{"formula": "Mo", "sg": "Im-3m", "case": "H-P pair (interstitial H and P on Mo's site), 108-site supercell, 2.91 Å apart, sharing 2 host neighbours, H beside 4 Mo", "xc": "RPBE on rescaled r²SCAN geometries", "remark": "not checked against measurements", "binding energy of the complex (positive if association is favoured) [eV]": 0.063}